[DFT (LDA)] polar o-ZrO2 with 6.25% of the cations replaced by Ga and 1.56% of the O sites left vacant as compensation, epitaxially strained to the (001) plane of the polar phase at 0% biaxial strain, in its own lowest-energy orientation, single Zr30Ga2O63 SQS (remark: not checked against measurements): energy relative to the polar Pca21 film = 0.0 meV per formula unit
[DFT-PBEsol] aluminum-doped Hf0.5Zr0.5O2, monoclinic P21/c polymorph, 12.5% cation-site substitution, 3.12% of O sites vacant as compensation, epitaxially strained to the (111) plane of the polar phase at 0% biaxial strain, in its own lowest-energy orientation, single Hf14Zr14Al4O62 SQS (remark: not checked against measurements; the polar phase is strongly distorted; a more distorted form of the stress-free polar phase is lower; the monoclinic phase is strongly distorted): energy relative to the polar Pca21 film = -6.2 meV per formula unit
[DFT-PBEsol] antipolar Pbca phase of ZrO2 with uncompensated oxygen vacancies at 3.12% of the oxygen sites, sharing the in-plane lattice of the polar phase's (001) film at -2% biaxial strain, in the orientation where its own energy is lowest, Zr32O62 computational cell (remark: not checked against measurements): energy relative to the polar Pca21 film = -38.7 meV per formula unit
[DFT (LDA)] ZrO2 with the monoclinic P21/c crystal structure, polar-phase (011) in-plane lattice, ε_∥ = -3%, this phase in its lowest-energy epitaxial orientation (remark: not checked against measurements): energy relative to the polar Pca21 film = -80.2 meV per formula unit
[DFT-PBEsol] yttrium-doped HfO2, monoclinic P21/c polymorph, 12.5% cation-site substitution, 3.12% of O sites vacant as compensation, epitaxially strained to the (001) plane of the polar phase at -2% biaxial strain, in its own lowest-energy orientation, single Hf28Y4O62 SQS (remark: not checked against measurements): energy relative to the polar Pca21 film = -16.7 meV per formula unit
[DFT-PBEsol] tetragonal (P42/nmc) ZrO2 with Ga on 12.5% of the cation sites and compensating vacancies on 3.12% of the O sites, clamped to the polar phase's (001) plane at 0% biaxial strain, in its own lowest orientation, one quasi-random Zr28Ga4O62 cell (remark: the same calculation in r2SCAN+rVV10 missed its lab check; the polar phase is strongly distorted; the tetragonal cell is distorted, and is tetragonal only on average): energy relative to the polar Pca21 film = -20.5 meV per formula unit
[DFT (LDA)] antipolar Pbca-ZrO2 with 12.5% of the host cations replaced by titanium, epitaxially strained to the (001) plane of the polar phase at +2% biaxial strain, in its own lowest-energy orientation, single Zr28Ti4O64 SQS (remark: not checked against measurements): energy relative to the polar Pca21 film = -11.2 meV per formula unit
[DFT-r2SCAN] Hf0.5Zr0.5O2 with the monoclinic P21/c crystal structure, epitaxially strained to the (101) plane of the polar phase at -1% biaxial strain, in its own lowest-energy orientation, single Hf16Zr16O64 SQS (remark: not checked against measurements; the monoclinic phase is strongly distorted): energy relative to the polar Pca21 film = 33.7 meV per formula unit
[HSE06 on r²SCAN+rVV10 geometries] t-HfO2:Be (P42/nmc) with 3.12% Be on the cation sublattice and 1.56% charge-compensating V_O on the O sublattice, epitaxially strained to the (111) plane of the polar phase at +2% biaxial strain, in its own lowest-energy orientation, single Hf31BeO63 SQS (remark: the same calculation in r2SCAN+rVV10 missed its lab check; the tetragonal cell is distorted, and is tetragonal only on average): energy relative to the polar Pca21 film = 13.5 meV per formula unit
[DFT-r2SCAN] nonpolar orthorhombic Pbcn polymorph of HfO2 at an Ti cation fraction of 6.25%, epitaxially strained to the (001) plane of the polar phase at +2% biaxial strain, in its own lowest-energy orientation, single Hf30Ti2O64 SQS (remark: not checked against measurements): energy relative to the polar Pca21 film = 77.8 meV per formula unit
[DFT-PBEsol] tetragonal (P42/nmc) Hf0.5Zr0.5O2 with Er on 6.25% of the cation sites and compensating vacancies on 1.56% of the O sites, clamped to the polar phase's (111) plane at -2% biaxial strain, in its own lowest orientation, one quasi-random Hf15Zr15Er2O63 cell (remark: the same calculation in r2SCAN+rVV10 missed its lab check; the tetragonal cell is distorted, and is tetragonal only on average): energy relative to the polar Pca21 film = -1.9 meV per formula unit
[HSE06 on r²SCAN+rVV10 geometries] scandium-doped ZrO2, monoclinic P21/c polymorph, 12.5% cation-site substitution, 3.12% of O sites vacant as compensation, epitaxially strained to the (001) plane of the polar phase at -2% biaxial strain, in its own lowest-energy orientation, single Zr28Sc4O62 SQS (remark: not checked against measurements; the polar phase is strongly distorted): energy relative to the polar Pca21 film = -32.4 meV per formula unit
[DFT-PBEsol] polar o-Hf0.5Zr0.5O2 with 6.25% of the cations replaced by Mg and 3.12% of the O sites left vacant as compensation, epitaxially strained to the (111) plane of the polar phase at -2% biaxial strain, in its own lowest-energy orientation, single Hf15Zr15Mg2O62 SQS (remark: not checked against measurements): energy relative to the polar Pca21 film = 0.0 meV per formula unit
[DFT-PBEsol] vacancy-compensated N-doped tetragonal ZrO2 (P42/nmc), with N on 3.12% of anion sites and vacancies on 1.56% of O sites, sharing the in-plane lattice of the polar phase's (111) film at +2% biaxial strain, in the orientation where its own energy is lowest, Zr32O61N2 computational cell (remark: the same calculation in r2SCAN+rVV10 missed its lab check; the tetragonal cell is distorted, and is tetragonal only on average): energy relative to the polar Pca21 film = 2.8 meV per formula unit
[r²SCAN+rVV10] t-Hf0.5Zr0.5O2:Ba (P42/nmc) with 3.12% Ba on the cation sublattice and 1.56% charge-compensating V_O on the O sublattice, epitaxially strained to the (001) plane of the polar phase at +2% biaxial strain, in its own lowest-energy orientation, single Zr16Hf15BaO63 SQS (remark: this method missed its lab check; the tetragonal cell is distorted, and is tetragonal only on average): energy relative to the polar Pca21 film = 57.8 meV per formula unit
[r²SCAN+rVV10] antipolar orthorhombic (Pbca) Hf0.5Zr0.5O2 doped with 6.25 cat.% Lu, charge-compensated by oxygen vacancies on 1.56% of the O sites, epitaxially strained to the (001) plane of the polar phase at -2% biaxial strain, in its own lowest-energy orientation, single Hf15Zr15Lu2O63 SQS (remark: not checked against measurements): energy relative to the polar Pca21 film = -45.0 meV per formula unit